Compound; Space group; Theory; Electronic part of the relative permittivity from the PBEsol functional
pyrochlore lanthanum hafnate; Fd-3m; PBEsol, on the structure from r2SCAN; 4.69
Gd3Ga5O12 garnet; -; PBEsol, on the structure from r2SCAN; 4.38